Computed values

With r2SCAN+rVV10, we obtain for the (0 1 0) surface plane of V2FePt3 (Cmmm, no. 65) (d_slab = 22.6 Å) (remark: not the ground state; doubtful) a computed energy band gap of 0.00 eV.

With r2SCAN+rVV10, we obtain for a neutral N-site vacancy (site 3 of 3) in Mg2MnGaN4 (Pmn21, no. 31) (pure-element reservoirs, 32-atom supercell) a defect formation energy of 2.18 eV.

Calculations on the (1 1 0) surface plane of tetragonal Zr2Cu (d_slab = 4.5 Å) with GGA-PBEsol yield a density of states N(E) averaged over approximately EF ± 0.2 eV of 1.569 states/eV per atom.

Calculations on Pt substituting for Mo in TaMoN (P4/nmm) (1 in 8) with r²SCAN yield a density of states N(E) averaged over approximately EF ± 0.4 eV of 0.346 states/eV per atom.